According to DFT-LDA, YLuZn17 (R3m) (remark: doubtful: it includes the strain energy of another functional's geometry) has an enthalpy of mixing ΔH_mix from the R-3m end members Y2Zn17 and Lu2Zn17 of 0.113 meV atom⁻¹.